Simulation summary

## WC in P-6m2, B trapped at a vacancy of W, B next to 2 C, including the vacancy's formation, B taken from B2H6 with release of H2, removed W referred to the pure element
r2SCAN results
remark: not checked against measurements
energy of solution ΔE_sol (ZPE not included): 5.52 eV
ZPE-corrected solution energy: 5.20 eV

## molybdenum mononitride in Pnma, no. 62, Ta_Mo defect, rich limits set by the pure elements or spontaneous vacancies, ignoring other compounds
RPBE on r²SCAN geometries results
remark: not checked against measurements; the perfect host can distort, which makes this less sure
defect formation energy of dissolved Ta, Mo-rich chemical potentials, bulk Ta reference: -1.07 eV
defect formation energy of dissolved Ta, N-rich chemical potentials, bulk Ta reference: -1.51 eV